Simulation summary

LDA predicts that lithium arsenide (Li3As) (space group P6_3/mmc) (lattice fixed to that of Li3Sb) has a modulus of rigidity (Hill average) of 16.66 GPa, an E_VRH of 37.63 GPa, a second-order elastic constant C11 of 41.30 GPa, a second-order elastic constant C12 of 11.87 GPa and a second-order elastic constant C13 of -2.25 GPa. PBE predicts that zinc-blende SiGe (space group F-43m) has a modulus of rigidity (Hill average) of 56.19 GPa, an E_VRH of 134.3 GPa, a second-order elastic constant C11 of 130.5 GPa, a second-order elastic constant C12 of 45.06 GPa and a second-order elastic constant C44 of 67.50 GPa. MACE-MPA-0 (machine-learned potential) predicts that Ga4Al3N4As3 (space group Cm) (remark: doubtful: it relaxed to a cell whose proportions differ from the given one's by over 8%) has a modulus of rigidity (Hill average) of 43.90 GPa, an E_VRH of 113.8 GPa, a ν_VRH of 0.296, an empirical Vickers hardness estimate of 6.629 GPa, a vL (polycrystal) of 5.551 km s⁻¹ and a polycrystalline shear wave velocity of 2.987 km s⁻¹. SevenNet-l3i5 (machine-learned potential) predicts that Hf2Nb2CrC5 (space group R3m) has a modulus of rigidity (Hill average) of 150.6 GPa, an E_VRH of 377.6 GPa, a second-order elastic constant C11 of 454.5 GPa, a second-order elastic constant C12 of 150.7 GPa, a second-order elastic constant C13 of 172.3 GPa and a second-order elastic constant C33 of 402.7 GPa. PBEsol predicts that nitratine (NaNO3) (space group R-3c) has a modulus of rigidity (Hill average) of 13.84 GPa, an E_VRH of 35.78 GPa, a ν_VRH of 0.292, a vL (polycrystal) of 4.556 km s⁻¹, a polycrystalline shear wave velocity of 2.467 km s⁻¹ and a Debye temperature from elastic constants of 354.0 K. Experiment gives it a shear modulus of 12 GPa (nitratine, single crystal, 298 K, isotropic average) and a longitudinal speed of sound of 5.31 km/s (298 K). PET-MAD-S 1.6 (machine-learned potential) gives WMoN2 (space group P3m1) a modulus of rigidity (Hill average) of 64.40 GPa, an E_VRH of 177.5 GPa, a second-order elastic constant C11 of 313.9 GPa, a second-order elastic constant C12 of 122.0 GPa, a second-order elastic constant C13 of 263.9 GPa and a second-order elastic constant C33 of 546.4 GPa. PET-MAD-S 1.6+D3(BJ) (machine-learned potential) predicts that Mo4S3Se4Te (space group Cm) has a modulus of rigidity (Hill average) of 29.38 GPa, an E_VRH of 71.65 GPa and a ν_VRH of 0.220. SevenNet-0 (machine-learned potential) gives CuZnO2 (space group P3m1) a modulus of rigidity (Hill average) of 24.56 GPa, an E_VRH of 69.16 GPa, a second-order elastic constant C11 of 167.3 GPa, a second-order elastic constant C12 of 121.0 GPa, a second-order elastic constant C13 of 97.26 GPa and a second-order elastic constant C33 of 167.4 GPa. SevenNet-0 (machine-learned potential) predicts that B2 ScAl has a modulus of rigidity (Hill average) of 13.76 GPa, an E_VRH of 39.20 GPa, a second-order elastic constant C11 of 89.53 GPa, a second-order elastic constant C12 of 85.83 GPa, a second-order elastic constant C44 of 37.44 GPa and a ν_VRH of 0.425. MACE-MPA-0 (machine-learned potential) gives Li2ZrWO6 (space group R3) a modulus of rigidity (Hill average) of 72.95 GPa, an E_VRH of 179.6 GPa, a second-order elastic constant C11 of 200.1 GPa, a second-order elastic constant C12 of 54.58 GPa, a second-order elastic constant C13 of 70.66 GPa and a second-order elastic constant C33 of 211.4 GPa. PBE gives cubic barium stannate (space group Pm-3m) a modulus of rigidity (Hill average) of 89.03 GPa, an E_VRH of 219.3 GPa, a second-order elastic constant C11 of 252.3 GPa, a second-order elastic constant C12 of 78.17 GPa and a second-order elastic constant C44 of 90.36 GPa. As measured, BaSnO3 (Pm-3m) has a shear modulus of 99.9 GPa (ceramic, 298 K, 95% dense) and a Young's modulus of 244 GPa (cubic, ceramic, 298 K, about 95% dense). r2SCAN predicts that wurtzite InSb (space group P63mc) has a modulus of rigidity (Hill average) of 21.98 GPa, an E_VRH of 56.37 GPa, a second-order elastic constant C11 of 75.46 GPa, a second-order elastic constant C12 of 31.07 GPa, a second-order elastic constant C13 of 21.85 GPa and a second-order elastic constant C33 of 87.94 GPa. In experiments on InSb (F-43m), the shear modulus is 23 GPa (isotropic average). In experiments on InSb (zincblende, F-43m), the Young's modulus is 61.9 GPa (isotropic polycrystal average).